RPBE-D3//r2SCAN+rVV10 predicts that BCl3/m-HfO2(001) (clean surface) (coverage 0.95 per nm², intact) (remark: not checked against measurements; the surface is metastable, as it has a lower form; at best metastable, as a reacted form is lower in r2SCAN+rVV10; a bond of the surface opens) has a binding energy to the surface (negative if bound) of -2.11 eV.
LAK on r2SCAN geometries gives an O vacancy holding one H (charge 0; with one electron trapped on metals) in InGaZnO4 in a low-density amorphous state at 5.53 g/cm³ (remark: not checked against measurements; a learned potential made the glass; such forms are almost never the stable ones; some sites may ionize in a larger cell) a square root of the second central moment of the full In, Ga and H EPR hyperfine pattern (mean over 16 sites) of 462.0 mT, a total In, Ga and H hyperfine broadening of the ESR signal (1σ), lowest of 16 sites of 57.4 mT, a maximum standard deviation of the full EPR spectrum due to In, Ga and H hyperfine coupling among 16 sites of 934.0 mT and a 1σ spread over 16 sites in the rms width of the full EPR spectrum due to In, Ga and H hyperfine splittings of 202.2 mT.
r²SCAN predicts that Si (Fd-3m) with Al on 3.12% of the Si sites (1.5×10²¹ cm⁻³) (periodic array of neutral dopants, at the undoped r2SCAN lattice, site symmetry -43m) (remark: not checked against measurements) has a mean nearest-neighbour distance of aluminum of 2.422 Å, an off-centre displacement of aluminum of 0.00 Å and a mean bond distance between the atom to be replaced and its first neighbours in the perfect host crystal of 2.357 Å.
LAK on r2SCAN geometries predicts that interstitial H (charge 0; with a neutral H atom or a hole on O) in a-In-Zn-O (cation ratio In:Zn = 1:3) (remark: not checked against measurements; a learned potential made the glass; such forms are almost never the stable ones; some sites aren't minima in HSE06; most sites ionize in HSE06) has a square root of the second central moment of the full In, Ga and H EPR hyperfine pattern (mean over 11 sites) of 14.9 mT, a total In, Ga and H hyperfine broadening of the ESR signal (1σ), lowest of 11 sites of 9.6 mT, a maximum standard deviation of the full EPR spectrum due to In, Ga and H hyperfine coupling among 11 sites of 20.2 mT and a 1σ spread over 11 sites in the rms width of the full EPR spectrum due to In, Ga and H hyperfine splittings of 3.1 mT.
rev-vdW-DF2 gives the C(ads) layer on the Mo/Si-terminated (110) facet of tetragonal MoSi2 (1.25 nm² cell) (remark: lies above a mixture of thinner and denser layers in rev-vdW-DF2) a work function Φ at 4.8 nm⁻² of 5.44 eV and a Bader net charge per adsorbed species (mean) at 4.8/nm² of -2.03 e.
LAK + Boltzmann transport with a constant relaxation time gives Ba3Hg10In [Immm] (r2SCAN structure, axes a < b < c) (remark: the same calculation in r2SCAN missed its lab check on Hall coefficients for a constant mean free path; a component's sign depends on the scattering that is assumed) a weak-field ordinary Hall coefficient at 295 K with the magnetic field along the a axis of 1.83 ×10⁻¹⁰ m³/C, an ordinary RH (B ∥ b, B → 0, 295 K) of -2.35 ×10⁻¹⁰ m³/C, a normal Hall coefficient at 295 K in a weak magnetic field parallel to c (negative for n-type conduction) of -9.55 ×10⁻¹⁰ m³/C and an ordinary RH at 295 K (low-field limit, directional average, negative if electron-like) of -3.35 ×10⁻¹⁰ m³/C.
transition-state theory on optB88-vdW//r2SCAN+rVV10 predicts that HfCl4 adsorbed on a full inhibitor layer of CF3COOH (bound by CF3COOH → C2OF3* + O* + ½ H2; 3.4 per nm²), less one molecule per cell, on pristine W(110) (1.48 nm² cell) (remark: not checked against measurements; with estimated vibrations) has an Arrhenius activation energy of molecular desorption at 250 °C of 1.17 eV, a log10(k_des/s⁻¹) for molecular desorption at 150 °C of 4.3, a log10(k_des/s⁻¹) for molecular desorption at 250 °C of 7.0 and a log10(k_des/s⁻¹) for molecular desorption at 350 °C of 8.8.
r2SCAN + Landauer transport gives the TaN (10-13) twin boundary (WC type) (remark: this method missed its lab check on pure metals' clean boundaries; sensitive to the cell, as the crystal has few channels) a resistance-area product of 90.7 fΩ m², an electron reflection coefficient R (mean) of 69.4 % and a Landauer conductance per unit cross-sectional area of 0.007655 ×10¹⁵ S/m².
r2SCAN with semicore states predicts that a Ga atom (bonded to 5 O at 1.86 to 2.06 Å) (the lower in coupling of 2 such) in amorphous In-Ga oxide (In:Ga = 1:2) (defect-free, quenched sample 1) (remark: such values missed their lab check; a learned potential made the glass) has a C_Q (e²qQ/h) of ⁷¹Ga of -23.6 MHz.
(RPA+rSE)@PBEsol//r2SCAN+rVV10 gives the reaction O(surface) + 2 HBr(g) → 2 Br(surface) + H2O(g) on pristine rutile TiO2(110) after substitution of 2 Br for each of 5.2 O/nm² (1.15 nm² cell) (remark: not checked against measurements; a rebuilt layer, which a real surface needn't reach; rSE may overbind here; sensitive to the slab's thickness) an average ΔE of reaction over the coverage range from zero to the present coverage of -0.55 eV.
r2SCAN+rVV10 predicts that Ga(acac)3 adsorbed on α-cristobalite SiO2(101) with 4.9 single silanols per nm² (coverage 0.61 per nm², intact) has a closest H···O hydrogen-bonding contact, surface O-H as donor of 1.74 Å, a largest Δr(Ga–O) upon adsorption of 0.049 Å, a largest Δr(C–O) upon adsorption of 0.016 Å and a largest Δr(C–C) upon adsorption of -0.012 Å.
TASK gives interstitial H near the interface of amorphous Al2O3 on amorphous InGa3Zn2O8 (1.5 Å into the amorphous InGa3Zn2O8 from interface 2, bonded to 1 O at charge +1, bonded to 1 Al + 1 Zn at charge -1) (remark: one site in one model; shallow levels aren't counted) a thermodynamically stable charge state for all Fermi levels in the gap of amorphous InGa3Zn2O8 of 1 e.